Simulation summary

| Crystal | Space group | Case | Method | Remark | Result |
|---|---|---|---|---|---|
| Sc4IrCu3 | P4/mmm | - | r2SCAN+rVV10 | - | N(E) within ~0.4 eV of E_F 0.630 states/eV per atom |
| BaCaCuZn4Ge3 | P-4m2 | -3% biaxial strain in the (001) plane | DFT (r2SCAN) | - | N(E) within ~0.4 eV of E_F 0.274 states/eV per atom; strain energy per atom 11.72 meV atom⁻¹; average of the two in-plane principal stresses (tension taken as positive) -3.563 GPa |
| Ti2Ta2Ru2Co3Ni3 | No. 1 | - | DFT (PBEsol) | - | N(E) within ~0.4 eV of E_F 1.126 states/eV per atom |
| SrCa2Pd9 | No. 166 | - | DFT (PBEsol) | doubtful: the average over energy may be far from the value at the Fermi level itself, and can even change the other way | N(E) within ~0.4 eV of E_F 0.640 states/eV per atom |
| CuPbF6 | No. 147 | - | v2-sregTM | - | N(E) within ~0.4 eV of E_F 0.230 states/eV per atom; spin polarisation near the Fermi level -20.99 %; highest spin magnetic moment among all atomic sites 0.937 μB |
| LiRuO3 | No. 161 | - | DFT (r2SCAN) | - | N(E) within ~0.4 eV of E_F 0.597 states/eV per atom |
| Tl2BiO5 | No. 15 | uniaxial strain ε = -2.25% along [100] | DFT (PBEsol) | - | N(E) within ~0.4 eV of E_F 0.209 states/eV per atom; strain energy per atom 1.177 meV atom⁻¹; σ_uniaxial (tensile > 0) -0.910 GPa |
| IrNi3Ag6Al2 | No. 156 | lattice fixed to that of IrNi3Cu6Al2 | BEEF-vdW | - | N(E) within ~0.4 eV of E_F 0.474 states/eV per atom |
| TiMoTaC3 | C2/c | - | DFT (r2SCAN) | - | N(E) within ~0.4 eV of E_F 0.378 states/eV per atom; energy relative to the ordered Imm2 structure -0.493 meV atom⁻¹ |
| Zn7CuO8 | No. 123 | (110) plane strained biaxially by +1% | DFT (PBEsol) | - | N(E) within ~0.4 eV of E_F 0.135 states/eV per atom; spin polarisation near the Fermi level -11.93 %; highest spin magnetic moment among all atomic sites 0.270 μB; strain energy per atom 1.706 meV atom⁻¹; average of the two in-plane principal stresses (tension taken as positive) 2.806 GPa |
| RuGe4 | No. 152 | - | BEEF-vdW | doubtful: the average over energy may be far from the value at the Fermi level itself, and can even change the other way | N(E) within ~0.4 eV of E_F 0.461 states/eV per atom |
| ordered Zr0.5Ti0.5N | No. 5 | - | r2SCAN+D3(BJ)-ATM | - | N(E) within ~0.4 eV of E_F 0.400 states/eV per atom |
| PtPd2Ni4 | R3m | no spin | DFT (r2SCAN) | - | N(E) within ~0.4 eV of E_F 1.996 states/eV per atom |
| Ca3Sc2O7 | No. 139 | - | DFT (PBEsol) | doubtful: the average over energy may be far from the value at the Fermi level itself, and can even change the other way | N(E) within ~0.4 eV of E_F 0.831 states/eV per atom |
| HfVSn2S8 | No. 156 | (0001) plane strained biaxially by -0.5% | r2SCAN+D3(BJ) | - | N(E) within ~0.4 eV of E_F 0.232 states/eV per atom; spin polarisation near the Fermi level 83.58 %; highest spin magnetic moment among all atomic sites 1.307 μB; strain energy per atom 0.508 meV atom⁻¹; average of the two in-plane principal stresses (tension taken as positive) -0.764 GPa |
| Cr2TaNbC4 | No. 160 | R3m atomic arrangement with 30% mixed pairs | GAM | - | N(E) within ~0.4 eV of E_F 0.431 states/eV per atom; spin polarisation near the Fermi level 35.14 %; highest spin magnetic moment among all atomic sites 2.368 μB |
| Nb2IrAl3 | No. 194 | - | DFT (r2SCAN) | - | N(E) within ~0.4 eV of E_F 0.511 states/eV per atom |
| CrPt12Zn3 | No. 123 | - | DFT (r2SCAN) | - | N(E) within ~0.4 eV of E_F 0.796 states/eV per atom; spin polarisation near the Fermi level 13.19 %; highest spin magnetic moment among all atomic sites 3.017 μB |
| Ba3PtPd8 | No. 166 | lattice fixed to that of Ca3PtPd8 | AM05 | - | N(E) within ~0.4 eV of E_F 0.594 states/eV per atom |
| V3W6Mo2 | No. 12 | - | DFT (LDA) | - | N(E) within ~0.4 eV of E_F 0.519 states/eV per atom |
| Ni8Al2P | Immm | +1.2% uniaxial strain along [100] | DFT (PBEsol) | - | N(E) within ~0.4 eV of E_F 0.739 states/eV per atom; strain energy per atom 1.377 meV atom⁻¹; σ_uniaxial (tensile > 0) 3.408 GPa |
| Fe3Pd2Ni | No. 74 | (001)-plane biaxial strain: +1.6%, cell clamped out of plane | DFT (PBEsol) | - | N(E) within ~0.4 eV of E_F 0.750 states/eV per atom; spin polarisation near the Fermi level -54.40 %; highest spin magnetic moment among all atomic sites 2.935 μB; strain energy per atom 8.238 meV atom⁻¹; average of the two in-plane principal stresses (tension taken as positive) 6.353 GPa |
| Zr3CoSi3 | No. 12 | - | N12 | - | N(E) within ~0.4 eV of E_F 0.569 states/eV per atom |
| AuSbAs | No. 198 | pressure: 1 GPa | LDA+SOC | - | N(E) within ~0.4 eV of E_F 0.414 states/eV per atom |